Simulation summary

formula & space group & system & functional & remark & result \\
\hline
ScGa$_4$N$_5$ & I$\bar{4}$m2, No. 119 & on the lattice of ScAl4N5 & vdW-DF-cx & - & calculated min. direct gap 2.374 eV \\
NaIn$_3$As$_2$Te$_2$ & P$\bar{4}$m2, No. 115 & - & r2SCAN & without LO-TO splitting & highest phonon wavenumber at q = 0 (without LO–TO splitting) 220 1/cm \\